At the r²SCAN+rVV10 level, B-terminated CuAl2-structured W2B(001) covered by Tl(0001) shows a work of separation of 1.44 J/m², a work of adhesion (at most twice the metal's surface energy) of 0.94 J/m², a contact angle of 0 degrees and a spacing of 2.16 Å.

According to r²SCAN with HSE06 band edges, the Au2Pb/6H-SiC(000-1) interface (remark: this method failed its lab check) has an electron barrier of 1.49 eV and a hole barrier of 1.42 eV.

At the r²SCAN+rVV10 with HSE06 band edges level, olivine-type Ca2GeO4(101)/orthorhombic Ag2GeS3(100) shows a valence offset (film less substrate) of -1.36 eV and a conduction offset (film less substrate) of 2.47 eV.

At the HSE06 level, substitutional Zr on the Pt site at the PtSi(001)/Si(001) interface (areal density 0.84 × 10¹⁴ cm⁻²) (remark: an idealized interface; the same calculation in r2SCAN failed its lab check) shows an electron barrier of 0.86 eV and a hole barrier of 0.29 eV.

According to r²SCAN+rVV10, fcc Cu(111) deposited on trigonal CaZn2P2(0001) has a shortest distance across of 2.35 Å and an interface dipole of 0.72 eV.

According to r²SCAN+rVV10, α-MoB(001) deposited on zircon-type ZrSiO4(110) (remark: this method failed a lab check: work of separation) has a work of separation of 1.02 J/m².

At the r²SCAN+rVV10 level, rhombohedral Ag3AsSe3(11-20) deposited on rhombohedral RbDyO2(10-14) shows a work of separation of 0.71 J/m², a shortest distance across of 2.09 Å and an interface dipole of 1.63 eV.

According to r²SCAN with HSE06 band edges, the HfIr3/4H-SiC(000-1) interface (remark: this method failed its lab check) has an electron barrier of 1.22 eV and a hole barrier of 1.91 eV.